Simulation summary

compound; functional; shortest distance to an Ru atom at the transition state of the lowest-barrier hop [Å]; transition-state height above the clean surface's topmost atom, for the lowest-barrier hop [Å]; Bader charge at the saddle point of the lowest-barrier hop [e]; adatom spin moment magnitude (Hirshfeld) at the lowest-barrier hopping saddle point [Bohr magnetons]
adsorbed Ti monomer on compressively strained Ru(0001) (1.5%, biaxial); r2SCAN+rVV10; 2.29; 1.83; 1.13; 0.00